| Formula | Symmetry | System | Theory | Remark | Computed band gap [eV] |
|---|---|---|---|---|---|
| orthorhombic PtPd₇ | Cmmm | ε = +3% along [001], all other strain components zero | GGA-PBEsol | - | 0.0 |
| Y2GaInN4 | Cmmm | - | r²SCAN | doubtful: the cell's symmetry or starting geometry may have kept it from a lower structure | 0.7 |
| Ti3S3Se2Te | P3m1 | on the lattice of Hf3S3Se2Te | MS1 | - | 0.0 |
| trigonal TaSn₂SSe₅ | P3m1 | ε_biax = -0.75% in the (0001) plane | r²SCAN+D3(BJ) | - | 0.0 |